DFT results

## OH-terminated α-cristobalite SiO2(101), 4.9 single SiOH/nm², reaction O-Hf(OMe)3* + H → O-Hf(OMe)2* + MeOH (ligand's removal by a hydrogen atom; following O-H* + Hf(OMe)4 → O-Hf(OMe)3* + MeOH; the grafted Hf is bonded to one O and one OH of the surface), lateral cell area of 1.63 nm²
rev-vdW-DF2//r2SCAN+rVV10 results
remark: not checked against measurements
transition-state energy relative to the adsorbed state: 0.39 eV
ΔETS with reactants at infinite separation as reference: 0.17 eV
reverse activation energy from the adsorbed products: 0.26 eV
overall energy barrier including desorption (largest rise from any state to a later one): 0.82 eV

## InGaZnO4 with an amorphous structure, In atom (bonded to 5 O at 2.05 to 2.27 Å), melt-quench model no. 6, without defects
r2SCAN with semicore states results
remark: such values missed their lab check, which had only other elements; a learned potential made the glass; the sign means little, as η is near 1
C_Q (e²qQ/h) of ¹¹⁵In: 241 MHz

## clean Ru(0001), reaction Me* + H* → CH4 (ligand's removal by adsorbed hydrogen; following CH4 → Me* + H*), lateral cell area of 1.01 nm²
rev-vdW-DF2//r2SCAN+rVV10 results
remark: not checked against measurements
activation energy barrier (Ea): 1.07 eV
reverse activation energy from the adsorbed products: 0.63 eV

## ferroelectric orthorhombic HfO2, Cr in an interstitial position, using elemental reference phases for the atomic chemical potentials
HSE06 results
remark: a lower state may be missing; a hybrid suits this metal reservoir poorly; not checked against measurements
ΔEf(q = 0) with the Fermi energy at the VBM: 5.53 eV

## Si(111), with one H on each top Si atom, etch step (*Si)GeI3 → *SiI + GeI2(g) (GeI2 leaving), 1.15 nm² cell
transition-state theory on HSE06-D3(BJ)//r2SCAN+rVV10 with a ωB97M-V cluster correction results
remark: r2SCAN+rVV10 missed its lab check on barriers
decadic logarithm of the rate coefficient in s⁻¹ for passage over the barrier at 25 °C: -6.2
decadic logarithm of the rate coefficient in s⁻¹ for passage over the barrier at 250 °C: 1.9
decadic logarithm of the rate coefficient in s⁻¹ for passage over the barrier at 600 °C: 6.3